Computed values

Formula  Space group  System  Theory  Remark  Result
electron-impact dissociative attachment of CrOF gas forming CrO and F⁻  -  -  r²SCAN-D4//ωB97X-D3(BJ)  not checked against measurements  thermochemical threshold energy at 0 K 2.39 eV
amorphous InGaZnO4 cooled from the melt at 270 K/ps  -  O atom (bonded to 1 In and 2 Ga; 3.65 Å from the defect) at interstitial H (charge -1; as H on metal; nearest metals In at 1.8 Å, In at 1.9 Å, In at 2.6 Å, Zn at 3.2 Å and In at 3.6 Å)  r2SCAN  such values missed their lab check; a learned potential made the glass; usually not the lowest form at this charge  quadrupole coupling C_Q of ¹⁷O 5.37 MHz; field-gradient asymmetry η 0.60
gaseous Mg(SiMe3)Cl  -  -  PBE0-D3(BJ)  -  Mg-Si distance (centre to ligand) 2.585 Å; Mg-Cl distance (centre to ligand) 2.201 Å; intrinsic atomic orbital charge on the central Mg 1.26 e; Bader charge on the central Mg 1.46 e
monoclinic HfO2  P21/c  interstitial F next to interstitial H, charge 0, atom: F with 3 Hf at 2.11 to 2.46 Å and 6 O at 2.24 to 2.57 Å, part of the defect  HSE06 ΔSCF on r²SCAN geometries  such values missed their lab check, which had only other elements  core-level F 1s binding-energy shift (relative to F on O's site at charge +1) -1.91 eV
(Be, Ta) co-doped rutile TiO2 with 1 Be and 2 Ta on Ti sites in 16 formula units  -  lowest arrangement found, stress-free, space group Cm, the ideal rutile cell's axes a ≤ b, single domain at 0 K and fixed strain  LDA  the same calculation in r2SCAN+rVV10 missed its lab check; the rutile cell is partly reconstructed; the rutile cell can't hold a distortion that may lower it; the cell is polar, so this may be a frozen ferroelectric's response; undoped rutile TiO2 comes out much too soft  mean static permittivity 125; static permittivity along a 94.6; static permittivity along b 108; static permittivity along c 173
alpha-Ga2O3  R-3c  As on Ga's site, charge +2  r2SCAN  -  on-site force constant of As (softest direction) 31.0 eV/Å²; on-site force constant of As (intermediate direction) 34.6 eV/Å²; on-site force constant of As (stiffest direction) 34.6 eV/Å²
the gas-phase abstraction Ir(MeCp)(cod) + OH → Ir(cyclo[C(CH2)CHCHCHCH])(cod) + H2O  -  cod: 1,5-cyclooctadiene  ωB97X-D3(BJ)  -  activation entropy at 298 K and 1 bar (from separated reactants, doublet path) -150.4 J/(mol K); zero-point contribution to the activation enthalpy (from separated reactants, doublet path) -3.4 kJ/mol
aqueous cleavage of the Si-Si bond of Si(BH3⁻)(SiH3)(OH)-SiH3 (a cluster model of silicon with boron) by HF2⁻  -  3 further explicit waters, etchant at 1 mol/L, direct path with no adduct  LC-ωPBE-D3(BJ)/SMD//B3LYP-D4  this method missed its lab check; the change with temperature is unreliable; continuum solvation is poor at so high a charge  log10 of the Eyring rate per bond in s⁻¹ (80 °C, 1 mol/L of etchant) -4.7